Computed values

CCSD(T)//ωB97X-D3(BJ) gives the gas-phase dissociative ionization e⁻ + Si(SiH3)Cl2 → SiCl2⁺ + SiH3 + 2 e⁻ (remark: not checked against measurements) a 0 K thermochemical limit for the reaction of 11.12 eV.

transition-state theory on rev-vdW-DF2//r²SCAN+rVV10 predicts that acetone adsorbed on bare Cu(111) (0.88 nm² cell) (remark: this method missed its lab check on desorption) has an Arrhenius activation energy of molecular desorption at 250 °C of 0.32 eV, a common logarithm of k_des in s⁻¹ for the molecularly adsorbed species leaving intact at 150 °C of 11.8, a common logarithm of k_des in s⁻¹ for the molecularly adsorbed species leaving intact at 250 °C of 12.6 and a common logarithm of k_des in s⁻¹ for the molecularly adsorbed species leaving intact at 350 °C of 13.1.